Relaxed structures from a DFT study of As on Si's site near the interface of Si4O5N2 on Si(001)

They can include metastable forms and reference structures, such as a clean host or a free molecule. Learned potentials proposed many of the starting structures, and made any amorphous part.

A periodic cell (AsH6N22O54Si153, charge -1), relaxed in r2SCAN:
236
Lattice="11.5491 0 0 0 11.5491 0 -0.5436 -0.5228 28.8671" pbc="T T T"
Si 2 3.994 0.233
O 10.936 7.345 0.211
O 0.367 11.221 0.35
O 3.25 11.297 0.345
O 5.092 6.076 0.544
Si 10.278 11.355 0.535
Si 9.335 3.747 0.577
Si 4.54 7.595 0.616
Si 4.904 11.269 0.618
Si 5.027 3.34 0.704
Si 9.481 7.428 0.999
Si 2.239 7.744 0.958
Si 1.808 11.26 1.178
O 1.687 2.886 1.405
O 5.52 8.091 1.825
Si 9.503 1.714 1.857
Si 1.711 5.703 1.891
Si 5.393 5.249 1.968
Si 9.517 9.539 1.99
Si 5.366 1.525 2.072
Si 9.349 5.474 2.187
Si 5.508 9.676 2.287
Si 1.699 1.624 2.427
Si 1.807 9.407 2.48
Si 7.485 1.707 3.238
Si 3.561 5.572 3.419
Si 7.34 5.575 3.357
Si 11.37 5.55 3.375
Si 7.581 9.633 3.403
Si 11.222 1.746 3.535
Si 11.295 9.419 3.55
Si 3.653 1.69 3.67
Si 3.696 9.554 3.781
Si 7.447 3.641 4.706
Si 7.455 7.571 4.683
Si 7.515 -0.076 4.817
Si 11.345 3.694 4.837
Si 11.315 7.45 4.817
Si 3.638 3.704 4.87
Si 3.667 7.477 4.864
Si 11.287 11.366 4.878
Si 3.626 11.425 5.099
Si 9.375 3.7 6.139
Si 9.361 7.502 6.131
Si 1.706 3.673 6.224
Si 5.59 3.672 6.184
Si 1.704 7.511 6.181
Si 5.608 7.522 6.178
Si 9.392 11.41 6.232
Si 1.637 11.409 6.281
Si 5.632 11.403 6.261
Si 9.38 5.609 7.542
Si 1.683 9.445 7.545
Si 9.388 9.441 7.525
Si 1.698 1.774 7.61
Si 5.594 1.772 7.586
Si 9.421 1.792 7.563
Si 1.716 5.611 7.576
Si 5.62 5.604 7.553
Si 5.59 9.444 7.561
Si 3.654 1.745 8.92
Si 7.507 1.762 8.939
Si 3.671 5.617 8.916
Si 11.325 5.619 8.922
Si 3.624 9.471 8.878
Si 7.5 9.457 8.931
Si 11.322 9.467 8.9
Si 11.335 1.773 8.952
Si 7.503 5.613 8.956
Si 3.643 -0.181 10.279
Si 7.502 -0.168 10.312
Si 11.353 -0.172 10.304
Si -0.194 3.686 10.293
Si 3.666 3.666 10.264
Si 7.503 3.671 10.285
Si 3.641 7.578 10.262
Si 7.507 7.558 10.298
Si 11.353 7.573 10.273
Si 9.423 3.636 11.621
Si 1.754 3.65 11.636
Si 5.581 3.675 11.633
Si 5.562 7.646 11.62
Si 9.447 7.595 11.635
Si 1.747 -0.18 11.681
Si 5.55 -0.168 11.662
Si 9.437 -0.162 11.677
Si 1.728 7.55 11.658
Si 9.473 5.605 12.847
Si 5.526 5.683 12.854
Si 5.557 1.75 13.019
Si 1.748 5.578 12.965
Si 1.74 1.746 13.057
Si 9.436 1.752 13.055
Si 1.793 9.457 13.082
Si 5.608 9.517 13.113
Si 9.44 9.489 13.075
Si 7.507 5.77 14.044
Si -0.218 5.433 14.25
Si 3.689 5.663 14.313
Si -0.188 1.702 14.439
Si 7.477 1.72 14.384
Si 3.671 1.804 14.437
Si -0.161 9.421 14.405
Si 3.708 9.454 14.529
Si 7.553 9.62 14.518
Si 7.334 3.856 15.289
Si -0.122 7.359 15.526
Si 7.533 7.542 15.593
Si -0.179 -0.233 15.82
Si 3.745 -0.106 15.819
Si -0.257 3.608 15.832
Si 3.617 3.799 15.752
Si 3.742 7.465 15.874
Si 7.636 -0.017 16.06
Si 9.08 3.859 16.744
Si 5.632 4.441 16.806
Si 9.494 7.076 16.776
Si 1.693 6.872 16.922
Si 1.76 0.181 17.025
H 1.74 1.679 17.024
Si 5.792 6.795 16.961
Si 1.709 4.365 17.065
Si 5.6 -0.045 17.309
N 9.303 5.422 17.416
Si 9.697 -0.028 17.5
O 8.321 2.75 17.765
O 1.397 7.844 18.218
O 5.39 10.107 18.208
O 6.063 3.95 18.35
N 5.676 1.344 18.419
N 9.788 7.631 18.406
O 1.991 3.698 18.544
O 6.307 6.97 18.512
O 9.492 10.231 18.462
O 10.251 1.122 18.568
Si 6.927 2.595 18.605
Si 9.722 6.004 18.953
Si 1.869 -0.055 19.358
Si 9.405 8.929 19.419
O 11.159 5.448 19.459
N 3.587 -0.106 19.605
O 3.449 8.663 19.557
Si 4.459 9.938 19.556
Si 1.839 8.369 19.677
Si 4.568 1.32 19.784
Si 7.16 7.058 19.899
N 1.068 1.48 19.96
Si 1.943 3.036 20.032
N 7.818 8.666 20.013
N 1.21 9.983 20.021
Si 10.891 1.315 20.073
O 7.446 2.321 20.102
N 8.51 5.925 20.129
N 3.512 2.526 20.555
O 1.393 7.099 20.665
O 10.404 9.005 20.745
O 7.596 -0.291 20.796
Si 0.468 5.707 20.828
O 5.446 9.716 20.816
O 10.635 -0.03 20.921
H 6.157 6.829 20.937
O 10.194 2.485 20.958
O 1.346 4.293 20.965
Si 7.054 9.755 21.077
Si 7.09 1.194 21.237
Si -0.067 10.168 21.166
N 5.406 1.166 21.326
Si 9.05 5.669 21.748
N 10.78 5.903 22.03
H 2.941 0.525 22.068
Si 3.918 1.615 22.06
O 8.647 4.173 22.217
Si 9.285 2.697 22.318
O 8.03 1.663 22.466
O 8.131 6.742 22.532
O 7.383 9.31 22.608
O 0.62 10.314 22.626
O 5.696 7.495 23.346
Si 7.288 7.854 23.335
O 4.006 2.046 23.623
O 10.168 2.532 23.651
Si 10.996 6.206 23.736
H 1.183 4.691 23.842
O 10.808 7.784 24.105
Si 1.034 10.879 24.119
O 2.532 -0.047 24.327
H 7.169 4.406 24.337
N 0.884 5.533 24.319
O 3.298 8.197 24.279
O 9.66 5.558 24.409
O 0.032 0.532 24.475
Si 4.753 7.578 24.662
Si 3.617 1.033 24.882
N 7.884 7.778 24.934
Si 10.567 1.683 24.973
N 0.906 9.514 25.117
N 7.175 4.994 25.157
O 4.678 6.092 25.337
Si 8.462 6.107 25.344
O 4.942 0.259 25.399
Si 10.935 8.784 25.393
O 9.824 9.964 25.441
Si 2.252 8.551 25.502
O 9.286 0.962 25.676
N 5.424 8.668 25.816
O -0.287 2.698 26.031
Si 1.351 5.606 26.012
Si 7.105 8.861 26.045
N 7.304 10.59 26.037
O 3.076 1.965 26.08
Si 5.794 5.197 26.131
O 2.571 4.522 26.171
O 1.953 7.131 26.162
Si 8.936 11.042 26.273
O 3.003 9.467 26.602
Si 5.947 -0.06 26.654
N 5.154 3.713 26.721
O 10.881 7.999 26.784
Si 3.444 3.373 26.85
N 8.962 6.173 26.958
Si 4.474 9.148 27.147
N 0.213 5.395 27.172
O 6.477 1.327 27.297
O 6.352 6.054 27.407
Si 10.596 6.5 27.466
O 7.496 8.402 27.558
As -0.207 2.305 27.795
Si 6.071 2.79 27.903
Si 7.699 6.809 27.927
N 5.097 10.579 27.891
O 9.207 10.987 27.877
O 4.389 7.935 28.194
O 10.058 3.386 28.448
N 3.07 3.144 28.535
O 7.456 3.403 28.495
H 1.175 7.622 28.51

A periodic cell (AsH6N22O54Si153, charge -1), relaxed in r2SCAN:
236
Lattice="11.5491 0 0 0 11.5491 0 -0.5436 -0.5228 28.8671" pbc="T T T"
O 10.93 7.267 0.141
O 0.398 11.215 0.283
O 3.272 11.296 0.365
Si 9.38 3.785 0.548
Si 10.312 11.36 0.519
O 5.22 6.031 0.6
Si 4.926 11.257 0.644
Si 4.599 7.522 0.657
Si 5.131 3.306 0.795
O 1.491 2.554 1.041
Si 9.489 7.401 0.993
Si 2.299 7.561 1.002
Si 2.719 3.657 1.097
Si 1.816 11.167 1.165
Si 9.557 1.738 1.826
O 5.554 8.086 1.845
Si 5.484 5.211 2.047
Si 9.549 9.527 1.97
Si 5.484 1.478 2.105
Si 1.795 5.587 2.087
Si 9.388 5.467 2.212
Si 5.533 9.674 2.3
Si 1.631 1.542 2.37
Si 1.837 9.299 2.432
Si 7.564 1.679 3.246
Si 11.388 5.541 3.445
Si 7.403 5.591 3.413
Si 7.617 9.628 3.405
Si 3.634 1.813 3.515
Si 11.224 1.759 3.546
Si 3.67 5.637 3.527
Si 11.331 9.399 3.534
Si 3.703 9.589 3.771
Si 7.49 3.625 4.72
Si 7.509 7.589 4.721
Si 7.581 -0.085 4.829
Si 11.341 7.458 4.85
Si 3.678 3.718 4.876
Si 11.357 3.684 4.881
Si 3.723 7.548 4.919
Si 11.316 11.359 4.863
Si 3.636 -0.023 5.003
Si 1.744 3.676 6.229
Si 5.622 3.662 6.189
Si 9.392 3.689 6.174
Si 1.738 7.529 6.2
Si 9.398 7.518 6.171
Si 5.661 7.556 6.214
Si 1.681 11.425 6.249
Si 5.639 11.421 6.207
Si 9.437 11.392 6.25
Si 5.642 5.607 7.547
Si 1.711 9.472 7.54
Si 1.72 1.773 7.606
Si 5.62 1.762 7.579
Si 9.446 1.778 7.579
Si 1.738 5.616 7.578
Si 9.403 5.61 7.558
Si 9.424 9.445 7.56
Si 5.62 9.489 7.558
Si 3.677 1.744 8.913
Si 7.524 1.753 8.942
Si 3.693 5.621 8.913
Si 11.349 5.623 8.927
Si 3.649 9.486 8.872
Si 7.52 9.48 8.94
Si 11.36 9.481 8.914
Si 11.363 1.774 8.957
Si 7.517 5.616 8.958
Si -0.177 -0.163 10.316
Si 3.658 -0.174 10.281
Si 7.517 -0.161 10.329
Si -0.176 3.689 10.295
Si 3.681 3.666 10.257
Si 7.514 3.671 10.281
Si -0.174 7.578 10.274
Si 3.658 7.586 10.252
Si 7.516 7.568 10.293
Si 9.434 3.639 11.616
Si 1.77 3.651 11.634
Si 5.59 3.677 11.632
Si 9.459 7.6 11.625
Si 5.572 7.65 11.617
Si 1.763 -0.174 11.685
Si 5.558 -0.164 11.665
Si 9.453 -0.155 11.684
Si 1.746 7.551 11.653
Si 9.479 5.61 12.839
Si 5.531 5.687 12.85
Si 5.557 1.752 13.02
Si 1.756 5.58 12.96
Si 1.746 1.75 13.059
Si 9.442 1.759 13.056
Si 1.802 9.457 13.074
Si 5.611 9.518 13.11
Si 9.446 9.49 13.069
Si 7.513 5.773 14.037
Si -0.214 5.434 14.244
Si 3.691 5.666 14.311
Si -0.184 1.706 14.438
Si 7.478 1.722 14.379
Si 3.671 1.808 14.44
Si -0.154 9.416 14.392
Si 3.709 9.455 14.524
Si 7.555 9.62 14.509
Si 7.325 3.857 15.28
Si -0.127 7.361 15.521
Si 7.527 7.546 15.587
Si 3.609 3.803 15.749
Si -0.186 -0.241 15.803
Si 3.733 -0.108 15.815
Si -0.263 3.611 15.83
Si 3.731 7.471 15.87
Si 7.624 -0.02 16.049
Si 9.068 3.858 16.735
Si 5.622 4.445 16.795
Si 9.486 7.081 16.767
Si 5.777 6.797 16.944
Si 1.682 6.88 16.922
Si 1.744 0.169 17.021
H 1.728 1.668 17.038
Si 1.699 4.373 17.059
Si 5.585 -0.049 17.299
N 9.284 5.426 17.403
Si 9.681 -0.044 17.47
O 8.308 2.756 17.766
O 1.37 7.855 18.219
O 5.374 10.107 18.208
O 6.045 3.954 18.343
N 5.653 1.344 18.408
N 9.776 7.628 18.408
O 10.243 1.115 18.525
O 1.978 3.707 18.544
O 6.278 6.971 18.504
O 9.477 10.229 18.456
Si 6.905 2.597 18.591
Si 9.7 5.999 18.938
Si 1.844 -0.059 19.355
O 11.136 5.433 19.44
Si 9.389 8.929 19.414
Si 4.434 9.935 19.548
N 3.563 -0.109 19.599
O 3.42 8.664 19.558
Si 1.81 8.373 19.679
Si 4.543 1.317 19.768
N 1.046 1.483 19.947
Si 7.136 7.053 19.88
Si 10.867 1.32 20.029
Si 1.923 3.034 20.021
N 7.8 8.657 20.004
O 7.41 2.316 20.093
N 8.481 5.912 20.112
N 1.188 9.987 20.052
N 3.489 2.521 20.551
O 1.363 7.095 20.662
O 7.568 -0.304 20.781
Si 0.445 5.698 20.8
O 10.373 9.021 20.755
O 5.419 9.702 20.81
O 10.601 -0.011 20.899
O 10.144 2.5 20.883
H 6.143 6.825 20.93
O 1.323 4.29 20.964
Si 7.026 9.743 21.06
Si 7.054 1.18 21.215
Si -0.104 10.191 21.176
N 5.374 1.145 21.314
Si 9.014 5.649 21.722
Si 3.891 1.6 22.048
N 10.747 5.89 21.999
H 2.901 0.521 22.061
O 8.633 4.157 22.221
Si 9.255 2.668 22.258
O 7.992 1.652 22.441
O 8.105 6.711 22.538
O 7.35 9.29 22.594
O 0.536 10.377 22.663
Si 7.254 7.838 23.318
O 5.663 7.474 23.354
O 10.179 2.422 23.544
O 3.994 2.024 23.613
H 1.199 4.734 23.717
Si 10.969 6.216 23.681
O 10.798 7.8 24.028
N 0.887 5.543 24.24
Si 1.015 10.9 24.151
O 2.533 -0.076 24.326
H 7.126 4.384 24.292
O 3.26 8.142 24.316
O 9.671 5.569 24.422
O 0.073 0.566 24.625
Si 4.731 7.543 24.678
Si 3.608 1.02 24.88
N 7.859 7.765 24.917
Si 10.505 1.687 24.95
N 7.137 4.978 25.108
N 0.891 9.5 25.119
O 4.63 6.048 25.333
Si 8.413 6.095 25.3
Si 10.917 8.768 25.337
O 4.922 0.241 25.411
Si 2.226 8.539 25.525
O 9.805 9.929 25.451
O 9.235 0.931 25.621
N 5.399 8.627 25.834
O 11.013 2.855 25.923
Si 1.382 5.594 25.895
Si 7.081 8.835 26.046
N 7.285 10.557 26.04
O 3.041 1.961 26.057
Si 5.766 5.152 26.113
O 2.508 4.478 26.215
O 1.858 7.107 26.182
Si 8.912 11.029 26.265
O 2.98 9.406 26.647
Si 5.931 -0.084 26.665
N 5.144 3.675 26.713
O 10.897 7.888 26.685
Si 3.439 3.323 26.889
N 8.895 6.133 26.924
N 0.083 5.284 26.98
Si 4.465 9.104 27.185
O 6.481 1.301 27.286
O 6.32 6.03 27.374
Si 10.486 6.479 27.406
As 0.031 3.488 27.502
O 7.488 8.366 27.553
Si 6.097 2.768 27.92
Si 7.653 6.772 27.933
N 5.094 10.542 27.897
O 9.229 11.016 27.857
O 4.377 7.878 28.215
O 7.525 3.385 28.422
O 10.072 3.56 28.4
H 1.211 7.335 28.533
N 3.174 3.073 28.557

A periodic cell (AsH6N22O54Si153, charge -1), relaxed in r2SCAN:
236
Lattice="11.5491 0 0 0 11.5491 0 -0.5436 -0.5228 28.8671" pbc="T T T"
Si 2.022 3.937 0.238
O 10.925 7.331 0.161
O 0.393 11.242 0.321
O 3.269 11.271 0.366
Si 10.308 11.374 0.529
Si 9.411 3.752 0.55
O 5.201 6.035 0.602
Si 4.915 11.257 0.646
Si 4.587 7.53 0.671
Si 5.125 3.316 0.771
O 1.546 2.558 1.004
Si 9.483 7.43 1.018
Si 2.291 7.501 1.053
Si 1.82 11.193 1.185
Si 9.546 1.733 1.851
O 5.558 8.08 1.859
Si 5.462 5.222 2.047
Si 9.543 9.551 1.993
Si 5.43 1.496 2.102
Si 1.834 5.485 2.106
Si 9.421 5.466 2.195
Si 1.695 1.617 2.334
Si 5.532 9.67 2.305
Si 1.815 9.295 2.416
Si 7.538 1.703 3.256
Si 11.421 5.547 3.446
Si 7.415 5.571 3.39
Si 7.609 9.634 3.415
Si 11.266 1.781 3.528
Si 11.329 9.411 3.547
Si 3.648 1.757 3.608
Si 3.673 5.589 3.558
Si 3.688 9.557 3.758
Si 7.494 3.633 4.734
Si 7.502 7.578 4.706
Si 7.56 -0.075 4.831
Si 11.336 7.462 4.847
Si 3.697 3.695 4.926
Si 11.362 3.691 4.881
Si 3.732 7.521 4.915
Si 11.326 11.381 4.855
Si 3.619 -0.083 5.035
Si 1.74 3.676 6.241
Si 5.641 3.665 6.22
Si 9.402 3.693 6.178
Si 1.74 7.522 6.192
Si 9.392 7.519 6.164
Si 5.661 7.558 6.214
Si 5.632 11.42 6.225
Si 9.437 11.41 6.236
Si 1.663 11.42 6.273
Si 1.711 9.459 7.548
Si 9.418 9.456 7.548
Si 1.721 1.775 7.621
Si 5.626 1.761 7.598
Si 9.448 1.782 7.583
Si 1.742 5.619 7.585
Si 5.648 5.619 7.564
Si 9.404 5.618 7.561
Si 5.622 9.485 7.574
Si 3.679 1.747 8.926
Si 3.695 5.628 8.924
Si 11.351 5.626 8.934
Si 3.649 9.486 8.883
Si 7.527 9.492 8.946
Si 11.353 9.48 8.912
Si 7.532 1.752 8.955
Si 11.362 1.774 8.966
Si 7.524 5.626 8.969
Si -0.175 -0.165 10.318
Si 3.661 -0.173 10.29
Si 7.527 -0.158 10.34
Si -0.176 3.692 10.301
Si 3.684 3.672 10.266
Si 7.518 3.675 10.286
Si -0.175 7.582 10.279
Si 3.66 7.589 10.265
Si 7.522 7.578 10.298
Si 9.436 3.643 11.622
Si 1.771 3.656 11.639
Si 5.596 3.682 11.635
Si 9.461 7.609 11.634
Si 5.578 7.657 11.623
Si 1.764 -0.17 11.691
Si 5.564 -0.16 11.672
Si 9.46 -0.153 11.695
Si 1.746 7.56 11.661
Si 9.48 5.615 12.843
Si 5.537 5.691 12.854
Si 5.564 1.759 13.023
Si 1.758 5.587 12.964
Si 1.749 1.756 13.065
Si 9.446 1.765 13.063
Si 1.803 9.466 13.086
Si 5.617 9.525 13.12
Si 9.452 9.497 13.084
Si 7.517 5.777 14.046
Si -0.213 5.441 14.247
Si 3.696 5.671 14.313
Si -0.182 1.716 14.444
Si 7.483 1.728 14.386
Si 3.678 1.817 14.44
Si -0.151 9.428 14.409
Si 3.714 9.464 14.531
Si 7.56 9.63 14.522
Si 7.331 3.862 15.289
Si -0.124 7.365 15.525
Si 7.531 7.552 15.592
Si -0.183 -0.224 15.819
Si 3.745 -0.094 15.817
Si -0.259 3.62 15.836
Si 3.617 3.809 15.755
Si 3.738 7.476 15.869
Si 7.634 -0.009 16.061
Si 9.073 3.862 16.745
Si 5.629 4.452 16.805
Si 9.488 7.084 16.771
Si 5.781 6.804 16.948
Si 1.691 6.874 16.912
Si 1.756 0.2 17.016
H 1.738 1.699 17.027
Si 1.706 4.376 17.062
Si 5.594 -0.032 17.306
N 9.28 5.431 17.413
Si 9.689 -0.025 17.494
O 8.318 2.761 17.782
O 1.383 7.843 18.212
O 5.377 10.12 18.207
N 5.666 1.355 18.427
O 6.056 3.965 18.354
N 9.773 7.633 18.412
O 6.277 6.991 18.509
O 9.486 10.237 18.466
O 10.239 1.115 18.578
Si 6.916 2.61 18.609
O 1.982 3.723 18.555
Si 9.69 6.007 18.946
Si 1.854 -0.04 19.342
Si 9.394 8.936 19.418
O 11.123 5.439 19.455
Si 4.437 9.95 19.546
N 3.57 -0.093 19.608
O 3.43 8.672 19.557
Si 1.819 8.379 19.663
Si 4.552 1.331 19.783
Si 7.131 7.076 19.886
N 1.055 1.495 19.959
Si 1.927 3.05 20.032
N 7.805 8.677 20.012
N 1.19 9.994 20.001
Si 10.881 1.318 20.075
O 7.421 2.34 20.114
N 8.473 5.932 20.124
N 3.495 2.538 20.563
O 1.36 7.111 20.66
O 7.579 -0.28 20.796
Si 0.438 5.717 20.807
O 10.388 9.017 20.751
O 5.422 9.726 20.808
O 10.168 2.493 20.944
H 6.135 6.857 20.935
O 10.645 -0.014 20.958
O 1.323 4.31 20.975
Si 7.028 9.768 21.06
Si 7.065 1.204 21.237
Si -0.068 10.169 21.16
N 5.383 1.167 21.333
Si 9.004 5.673 21.734
N 10.739 5.92 22.011
H 2.909 0.537 22.071
Si 3.895 1.62 22.061
O 8.637 4.176 22.232
Si 9.267 2.692 22.304
O 8.006 1.668 22.469
O 8.083 6.731 22.549
O 7.327 9.312 22.597
O 0.648 10.266 22.618
Si 7.224 7.862 23.315
O 5.636 7.484 23.367
O 3.984 2.05 23.626
O 10.169 2.5 23.625
H 1.309 4.816 23.62
Si 10.955 6.199 23.702
O 10.8 7.772 24.107
Si 1.078 10.842 24.099
O 2.564 -0.081 24.339
N 0.829 5.439 24.254
O 0.065 0.493 24.433
H 7.138 4.401 24.36
O 9.618 5.593 24.42
O 3.221 8.092 24.352
Si 4.714 7.549 24.699
Si 3.616 1.04 24.894
Si 10.606 1.631 24.926
N 7.831 7.815 24.916
N 0.905 9.494 25.119
N 7.128 5.022 25.155
Si 8.381 6.169 25.307
O 4.943 0.272 25.41
O 4.624 6.066 25.378
Si 10.918 8.813 25.356
O 9.793 9.963 25.414
O 9.31 0.952 25.645
Si 2.182 8.467 25.565
N 5.375 8.663 25.831
Si 1.292 5.497 25.919
O -0.207 2.62 25.995
Si 7.055 8.885 26.047
N 7.287 10.602 26.043
O 3.067 1.967 26.087
Si 5.756 5.177 26.161
O 1.75 7.038 26.191
O 2.495 4.484 26.274
Si 8.924 11.051 26.269
Si 5.925 -0.058 26.678
As 10.196 3.843 26.695
O 2.936 9.326 26.694
N 5.144 3.695 26.752
N -0.145 5.304 26.848
O 10.893 8.056 26.78
Si 3.429 3.327 26.939
N 8.882 6.257 26.935
Si 4.445 9.107 27.198
O 6.473 1.318 27.325
O 6.316 6.056 27.419
Si 10.479 6.626 27.42
O 7.44 8.425 27.565
Si 6.116 2.798 27.938
N 5.068 10.56 27.89
O 9.234 11.007 27.86
Si 7.625 6.843 27.967
O 4.404 7.89 28.242
O 10.178 3.32 28.428
O 7.56 3.412 28.405
N 3.157 3.069 28.62
H 1.225 7.186 28.556

A periodic cell (AsH6N22O54Si153, net moment 1 μB), relaxed in r2SCAN:
236
Lattice="11.5491 0 0 0 11.5491 0 -0.5436 -0.5228 28.8671" pbc="T T T"
O 10.93 7.336 0.165
O 0.391 11.256 0.317
Si 2.098 3.954 0.38
O 3.269 11.285 0.36
Si 9.425 3.751 0.548
Si 10.304 11.376 0.524
O 5.188 6.041 0.597
Si 4.917 11.259 0.634
Si 4.596 7.544 0.662
Si 5.136 3.326 0.767
O 1.511 2.59 1.032
Si 9.483 7.438 1.012
Si 2.299 7.558 1.027
Si 1.82 11.207 1.173
Si 9.545 1.732 1.849
O 5.555 8.079 1.864
Si 5.475 5.232 2.038
Si 9.541 9.556 1.989
Si 5.424 1.498 2.096
Si 1.835 5.564 2.107
Si 9.413 5.471 2.183
Si 5.532 9.674 2.301
Si 1.682 1.613 2.35
Si 1.812 9.322 2.423
Si 7.534 1.71 3.251
Si 11.404 5.537 3.439
Si 7.42 5.574 3.392
Si 7.608 9.639 3.411
Si 11.253 1.771 3.534
Si 3.689 5.588 3.548
Si 11.323 9.412 3.545
Si 3.644 1.759 3.607
Si 3.69 9.564 3.756
Si 7.491 3.634 4.733
Si 7.501 7.582 4.701
Si 7.552 -0.071 4.825
Si 11.344 7.461 4.841
Si 3.69 3.696 4.926
Si 11.361 3.684 4.882
Si 3.717 7.526 4.913
Si 11.319 11.374 4.862
Si 3.612 -0.081 5.036
Si 1.737 3.677 6.248
Si 5.639 3.665 6.219
Si 9.398 3.692 6.179
Si 1.735 7.522 6.201
Si 5.657 7.548 6.206
Si 9.393 7.512 6.155
Si 5.628 11.423 6.221
Si 9.427 11.411 6.234
Si 1.658 11.421 6.274
Si 9.416 9.452 7.539
Si 1.718 1.774 7.623
Si 5.62 1.76 7.598
Si 9.444 1.781 7.584
Si 1.739 5.619 7.592
Si 5.645 5.615 7.565
Si 9.402 5.615 7.561
Si 1.706 9.461 7.551
Si 5.613 9.48 7.56
Si 3.675 1.747 8.927
Si 3.693 5.625 8.926
Si 11.345 5.626 8.935
Si 3.646 9.483 8.881
Si 7.52 9.481 8.935
Si 11.347 9.479 8.911
Si 7.527 1.752 8.953
Si 11.358 1.774 8.967
Si 7.522 5.622 8.968
Si -0.178 -0.166 10.318
Si 3.658 -0.175 10.288
Si 7.521 -0.163 10.333
Si -0.179 3.691 10.301
Si 3.682 3.67 10.268
Si 7.515 3.673 10.286
Si -0.18 7.583 10.28
Si 3.657 7.588 10.265
Si 7.518 7.575 10.298
Si 9.433 3.641 11.622
Si 1.768 3.655 11.64
Si 5.594 3.68 11.636
Si 9.457 7.607 11.636
Si 5.575 7.655 11.625
Si 1.762 -0.174 11.69
Si 5.561 -0.163 11.67
Si 9.454 -0.156 11.69
Si 1.742 7.558 11.662
Si 9.476 5.612 12.844
Si 5.534 5.688 12.854
Si 5.563 1.755 13.022
Si 1.754 5.584 12.965
Si 1.747 1.754 13.062
Si 9.443 1.761 13.06
Si 1.801 9.463 13.086
Si 5.614 9.523 13.119
Si 9.448 9.495 13.082
Si 7.514 5.775 14.045
Si -0.217 5.438 14.246
Si 3.694 5.668 14.312
Si -0.183 1.711 14.442
Si 7.482 1.724 14.385
Si 3.676 1.813 14.438
Si -0.154 9.426 14.408
Si 3.712 9.462 14.532
Si 7.557 9.628 14.521
Si 7.329 3.858 15.287
Si -0.126 7.363 15.524
Si 7.529 7.55 15.591
Si -0.182 -0.227 15.82
Si 3.744 -0.096 15.817
Si -0.261 3.615 15.834
Si 3.616 3.805 15.753
Si 3.737 7.472 15.868
Si 7.633 -0.01 16.063
Si 9.072 3.858 16.744
Si 5.628 4.448 16.804
Si 9.487 7.081 16.771
Si 5.779 6.802 16.949
Si 1.689 6.872 16.912
Si 1.757 0.197 17.017
H 1.74 1.695 17.021
Si 1.705 4.371 17.062
Si 5.593 -0.034 17.308
N 9.28 5.427 17.41
Si 9.69 -0.028 17.497
O 8.316 2.757 17.778
O 1.381 7.84 18.21
O 5.375 10.116 18.204
N 5.668 1.351 18.429
O 6.056 3.961 18.352
N 9.772 7.63 18.41
O 6.275 6.988 18.509
O 9.486 10.233 18.463
O 10.239 1.114 18.577
Si 6.917 2.606 18.61
O 1.98 3.719 18.552
Si 9.691 6.004 18.944
Si 1.855 -0.043 19.344
Si 9.395 8.932 19.417
O 11.124 5.436 19.453
Si 4.437 9.946 19.545
N 3.571 -0.096 19.608
O 3.43 8.669 19.553
Si 1.82 8.376 19.662
Si 4.553 1.328 19.786
Si 7.131 7.074 19.885
N 1.056 1.491 19.958
Si 1.927 3.046 20.03
N 7.805 8.673 20.012
N 1.192 9.991 20.002
Si 10.882 1.315 20.075
O 7.423 2.338 20.116
N 8.473 5.928 20.122
N 3.495 2.536 20.562
O 1.361 7.107 20.659
O 7.578 -0.282 20.798
Si 0.441 5.713 20.803
O 10.389 9.012 20.75
O 5.423 9.722 20.807
O 10.173 2.49 20.948
H 6.138 6.854 20.936
O 10.644 -0.017 20.956
O 1.323 4.306 20.973
Si 7.027 9.766 21.058
Si 7.067 1.202 21.24
Si -0.069 10.166 21.159
N 5.384 1.168 21.337
Si 9.006 5.666 21.729
N 10.741 5.914 22.009
H 2.911 0.539 22.076
Si 3.895 1.624 22.061
O 8.641 4.173 22.237
Si 9.27 2.688 22.307
O 8.011 1.664 22.472
O 8.091 6.722 22.556
O 7.326 9.306 22.596
O 0.646 10.267 22.619
Si 7.228 7.856 23.31
O 5.641 7.471 23.367
O 3.978 2.057 23.63
O 10.171 2.503 23.632
H 1.3 4.801 23.631
Si 10.958 6.199 23.695
O 10.804 7.771 24.102
Si 1.079 10.842 24.097
O 2.565 -0.082 24.346
H 7.13 4.416 24.349
N 0.829 5.437 24.259
O 0.071 0.494 24.441
O 9.632 5.589 24.434
O 3.223 8.089 24.352
Si 4.716 7.547 24.693
Si 3.618 1.04 24.89
Si 10.612 1.632 24.928
N 7.836 7.813 24.913
N 0.908 9.493 25.12
N 7.133 5.02 25.159
Si 8.387 6.169 25.304
O 4.947 0.275 25.404
O 4.622 6.067 25.386
Si 10.922 8.81 25.351
O 9.797 9.961 25.417
Si 2.185 8.467 25.562
O 9.317 0.956 25.654
N 5.38 8.665 25.822
Si 1.289 5.502 25.92
O -0.201 2.621 26.005
Si 7.061 8.886 26.038
N 7.292 10.602 26.037
O 3.077 1.962 26.099
Si 5.761 5.183 26.16
O 1.755 7.037 26.194
O 2.475 4.478 26.308
Si 8.928 11.052 26.265
Si 5.931 -0.058 26.666
As 10.201 3.844 26.695
O 2.939 9.32 26.697
N 5.145 3.699 26.755
O 10.898 8.046 26.774
Si 3.437 3.329 26.929
N -0.127 5.292 26.882
N 8.886 6.253 26.937
Si 4.453 9.111 27.186
O 6.477 1.317 27.319
O 6.321 6.049 27.427
Si 10.482 6.624 27.423
O 7.442 8.426 27.558
Si 6.125 2.796 27.925
N 5.071 10.565 27.883
O 9.228 11.006 27.86
Si 7.629 6.846 27.962
O 4.427 7.898 28.238
O 10.204 3.336 28.44
O 7.568 3.398 28.41
H 1.218 7.233 28.537
N 3.151 3.094 28.624
